DFT results

HfMn2Ga4 in I4/mmm was studied in DFT (r2SCAN), where its mean Bader effective charge Q$_{B}$ of Hf equals 1.42 e, its mean Bader effective charge Q$_{B}$ of Mn equals 0.34 e and its mean Bader effective charge Q$_{B}$ of Ga equals -0.52 e. elpasolite Cs$_{2}$LiCeBr$_{6}$ was studied in r²SCAN+U, where its mean Bader effective charge Q$_{B}$ of Cs equals 0.88 e, its mean Bader effective charge Q$_{B}$ of Li equals 0.92 e, its mean Bader effective charge Q$_{B}$ of Ce equals 1.97 e and its mean Bader effective charge Q$_{B}$ of Br equals -0.77 e. ZrPdIn2 in Cmcm was studied in DFT (r2SCAN), where its mean Bader effective charge Q$_{B}$ of Zr equals 1.42 e, its mean Bader effective charge Q$_{B}$ of Pd equals -1.18 e and its mean Bader effective charge Q$_{B}$ of In equals -0.12 e. CrFe$_{2}$AlC in P4/mmm was studied in DFT (r2SCAN), where its mean Bader effective charge Q$_{B}$ of Cr equals 0.41 e, its mean Bader effective charge Q$_{B}$ of Fe equals 0.11 e, its mean Bader effective charge Q$_{B}$ of Al equals 0.94 e and its mean Bader effective charge Q$_{B}$ of C equals -1.57 e. MgNi2Sn2 in Pmmn was studied in DFT (r2SCAN), where its mean Bader effective charge Q$_{B}$ of Mg equals 1.59 e, its mean Bader effective charge Q$_{B}$ of Ni equals -0.78 e and its mean Bader effective charge Q$_{B}$ of Sn equals -0.02 e. Cs$_{3}$Sr$_{2}$PaS$_{6}$ in C2/m was studied in r²SCAN+rVV10, where its mean Bader effective charge Q$_{B}$ of Cs equals 0.79 e, its mean Bader effective charge Q$_{B}$ of Sr equals 1.53 e, its mean Bader effective charge Q$_{B}$ of Pa equals 2.38 e and its mean Bader effective charge Q$_{B}$ of S equals -1.30 e. ordered SrTe$_{0.5}$Se$_{0.5}$ in R3m was studied in r²SCAN+rVV10, where its mean Bader effective charge Q$_{B}$ of Sr equals 1.49 e, its mean Bader effective charge Q$_{B}$ of Te equals -1.45 e and its mean Bader effective charge Q$_{B}$ of Se equals -1.52 e. NaNpW$_{2}$O$_{8}$ in I-4 was studied in r²SCAN+U, where its mean Bader effective charge Q$_{B}$ of Na equals 0.91 e, its mean Bader effective charge Q$_{B}$ of Np equals 2.33 e, its mean Bader effective charge Q$_{B}$ of W equals 3.04 e and its mean Bader effective charge Q$_{B}$ of O equals -1.16 e. Within DFT (r2SCAN), Ca$_{2}$Ag$_{2}$Ge in C2/c is found to have a mean Bader effective charge Q$_{B}$ of Ca of 1.37 e, a mean Bader effective charge Q$_{B}$ of Ag of -0.78 e and a mean Bader effective charge Q$_{B}$ of Ge of -1.18 e. Within DFT (r2SCAN), Ni$_{12}$SnB$_{5}$ in Immm is found to have a mean Bader effective charge Q$_{B}$ of Ni of 0.05 e, a mean Bader effective charge Q$_{B}$ of Sn of 0.36 e and a mean Bader effective charge Q$_{B}$ of B of -0.19 e. Cs2InGaS4 in Fddd was studied in r²SCAN+rVV10, where its mean Bader effective charge Q$_{B}$ of Cs equals 0.84 e, its mean Bader effective charge Q$_{B}$ of In equals 1.26 e, its mean Bader effective charge Q$_{B}$ of Ga equals 1.28 e and its mean Bader effective charge Q$_{B}$ of S equals -1.05 e. Within DFT (r2SCAN), Nb12IrIn3 in Pmmm is found to have a mean Bader effective charge Q$_{B}$ of Nb of 0.38 e, a mean Bader effective charge Q$_{B}$ of Ir of -2.13 e and a mean Bader effective charge Q$_{B}$ of In of -0.82 e. Within DFT (r2SCAN), AgBiPtS$_{3}$ in P2$_{1}$2$_{1}$2$_{1}$ is found to have a mean Bader effective charge Q$_{B}$ of Ag of 0.43 e, a mean Bader effective charge Q$_{B}$ of Bi of 1.28 e, a mean Bader effective charge Q$_{B}$ of Pt of 0.18 e and a mean Bader effective charge Q$_{B}$ of S of -0.63 e. Within DFT (r2SCAN), CsAg2Hg2F7 in I4/mmm is found to have a mean Bader effective charge Q$_{B}$ of Cs of 0.93 e, a mean Bader effective charge Q$_{B}$ of Ag of 0.77 e, a mean Bader effective charge Q$_{B}$ of Hg of 1.31 e and a mean Bader effective charge Q$_{B}$ of F of -0.73 e. ordered Ba$_{0.2}$Sr$_{0.3}$Ca$_{0.5}$ in C2/c was studied in DFT (r2SCAN), where its mean Bader effective charge Q$_{B}$ of Ba equals 0.53 e, its mean Bader effective charge Q$_{B}$ of Sr equals 0.37 e and its mean Bader effective charge Q$_{B}$ of Ca equals -0.43 e. Mo4Co3 in P6/mmm was studied in DFT (r2SCAN), where its mean Bader effective charge Q$_{B}$ of Mo equals 0.27 e and its mean Bader effective charge Q$_{B}$ of Co equals -0.36 e. Within r²SCAN+rVV10, Na$_{3}$CuSb$_{3}$ in C2/m is found to have a mean Bader effective charge Q$_{B}$ of Na of 0.82 e, a mean Bader effective charge Q$_{B}$ of Cu of -0.14 e and a mean Bader effective charge Q$_{B}$ of Sb of -0.78 e. Within DFT (r2SCAN), HfZr$_{5}$C$_{5}$ in C2/m is found to have a mean Bader effective charge Q$_{B}$ of Hf of 2.04 e, a mean Bader effective charge Q$_{B}$ of Zr of 1.70 e and a mean Bader effective charge Q$_{B}$ of C of -2.11 e. Within r²SCAN+rVV10, RbUSeS in R3m is found to have a mean Bader effective charge Q$_{B}$ of Rb of 0.79 e, a mean Bader effective charge Q$_{B}$ of U of 1.86 e, a mean Bader effective charge Q$_{B}$ of Se of -1.28 e and a mean Bader effective charge Q$_{B}$ of S of -1.37 e. SrAg2FeF8 in P2/m was studied in r²SCAN+U, where its mean Bader effective charge Q$_{B}$ of Ag equals 1.06 e, its mean Bader effective charge Q$_{B}$ of Sr equals 1.74 e, its mean Bader effective charge Q$_{B}$ of Fe equals 2.14 e and its mean Bader effective charge Q$_{B}$ of F equals -0.75 e. Within DFT (r2SCAN), La$_{2}$TiPt$_{4}$Ge$_{3}$ in P-4m2 is found to have a mean Bader effective charge Q$_{B}$ of La of 1.61 e, a mean Bader effective charge Q$_{B}$ of Ti of 1.38 e, a mean Bader effective charge Q$_{B}$ of Pt of -1.28 e and a mean Bader effective charge Q$_{B}$ of Ge of 0.18 e. Within DFT (r2SCAN), Cr$_{4}$Mn$_{3}$ in I4/mmm is found to have a mean Bader effective charge Q$_{B}$ of Cr of 0.05 e and a mean Bader effective charge Q$_{B}$ of Mn of -0.06 e. Within r²SCAN+U, Rb2CuPu3O12 in P-1 is found to have a mean Bader effective charge Q$_{B}$ of Rb of 0.92 e, a mean Bader effective charge Q$_{B}$ of Cu of 1.33 e, a mean Bader effective charge Q$_{B}$ of Pu of 2.75 e and a mean Bader effective charge Q$_{B}$ of O of -0.95 e. Within r²SCAN+rVV10, YHCl$_{2}$ in P6$_{3}$/mmc is found to have a mean Bader effective charge Q$_{B}$ of Y of 2.07 e, a mean Bader effective charge Q$_{B}$ of H of -0.63 e and a mean Bader effective charge Q$_{B}$ of Cl of -0.72 e.